Computed values

| formula | symmetry | case | functional | remark | result |
|---|---|---|---|---|---|
| Nd(HCO$_2$)$_3$ | R3m | - | r²SCAN+rVV10 | - | shear modulus 34 GPa; Young's modulus 91 GPa |
| ScVMoO$_7$ | P$\bar{1}$ | ion: Cu, by: interstitial, directions: 1 | a learned potential (on structures that it relaxed and DFT didn't) | - | migration barrier for interstitial Cu along the easiest path, by a learned potential 0.701 eV |
| Lu$_{17}$Al$_6$TaO$_{36}$ | P1 | - | r²SCAN | - | density 8.77 g/cm³; energy above competing phases 74 meV/atom; cohesive energy 7.04 eV/atom |
| BaAg$_2$SiTe$_4$ | I222 | - | r²SCAN+rVV10 | - | volume 31.6 Å³/atom |
| SrIn2O4 | Pnma | Ru on In's site | the study of a defect in HSE06 (with r²SCAN's lattice and size correction) | - | defect's donor level by HSE06, below the conduction-band bottom 1.02 eV; defect's deepest level by HSE06, from the nearer band edge 1.31 eV |
| Pr3HoO6 | R-3 | - | r²SCAN | 4f moments left out | magnetic moment 0.00 μB/atom |
| CaCu$_3$Mn$_2$Ru$_2$O$_{12}$(110) | Pn$\bar{3}$ | - | the study of a molecule's splitting in DFT (r²SCAN, on a path from the gas that only a learned potential relaxed) | on the second side of (110) | barrier to splitting gaseous H2O in r2SCAN 0.00 eV |
| ThCr2Si2-type YIr$_2$Si$_2$ | - | - | GGA-PBEsol | - | density 10.89 g/cm³; energy above competing phases -86 meV/atom; states at Fermi level 0.39 per eV per atom |